Computed values

According to r²SCAN+rVV10, K2Ag2MgCl6 [R-3m] has a formation enthalpy of -1.58 eV atom⁻¹.
At the r2SCAN meta-GGA level, Sc3Mg2Zr3 [Immm] shows a formation enthalpy of 0.01 eV atom⁻¹.
According to r2SCAN meta-GGA, Ba3PdAg3 [C2/m] has a formation enthalpy of -0.34 eV atom⁻¹.
At the r2SCAN meta-GGA level, Al2O3 [C2/c] shows a formation enthalpy of -3.29 eV atom⁻¹. In experiments on Al2O3 (phase not stated), the formation enthalpy is -1676 kJ/mol (298 K).
At the r2SCAN meta-GGA level, Cu3Cr4Te8 [Imm2] shows a formation enthalpy of -0.36 eV atom⁻¹.
According to r2SCAN meta-GGA, Pd2Ag5 [C2/m] has a formation enthalpy of -0.07 eV atom⁻¹.
At the r2SCAN meta-GGA level, Sr3Ir4Zn2 [C2/m] shows a formation enthalpy of -0.38 eV atom⁻¹.
According to r2SCAN meta-GGA, Na2TlAgF6 [R3] has a formation enthalpy of -2.23 eV atom⁻¹.
According to r2SCAN meta-GGA, RhPd2AgIn4 [R-3m] has a formation enthalpy of -0.39 eV atom⁻¹.
According to r²SCAN+U+rVV10, MnF2·2H2O [C2/m] has a formation enthalpy of -1.70 eV atom⁻¹.
According to r²SCAN+rVV10, Fr5I2Cl3 [C2/m] has a formation enthalpy of -1.99 eV atom⁻¹.
At the r2SCAN meta-GGA level, Ca2NiZn2P3 [P63/mmc] shows a formation enthalpy of -0.90 eV atom⁻¹.